Simulation summary

Crystal & System & Theory & Remark & W 4f7/2 core-level binding energy relative to E_F (calibrated against one experimental peak) [eV] & Tungsten 4f7/2 core-electron binding energy shift (ΔCEBE) from the same level in the substrate [eV] \\
\hline
pristine W(110) & surface W atom (bonded to 10 W, and to C and Co of the adsorbate; level with the adsorbate-free surface's top heavy atom) beside the adsorbed product of the step CCTBA → CO* + C11H10Co2O5* (CCTBA dissociates at its Co-C bond), θ = 0.88 nm⁻² & PBEsol ΔSCF on r2SCAN+rVV10 geometries & its lab check passed, but had no case like this; the product may have lower forms & 31.18 & -0.21 \\